HSE06 run on Eu2MgZnAl6 (C222) finished: bulk modulus K = 54 GPa
GGA-PBEsol run on Pt2PdGe4 (R-3m, no. 166) (remark: without LO-TO splitting) finished: highest optical phonon frequency at Γ = 223 1/cm
LDA run on BiInSb2Te6, As_{Te} (next to 1 In and 2 Sb) in a sheet, 1 in every 12 substituted (remark: doubtful) finished: total spin magnetic moment of the cell = 0.958 μB
HSE06 run on La3Pt2NiZnSn2(010) slab (Amm2, no. 38), 12.9 Å slab finished: work function φ = 2.56 eV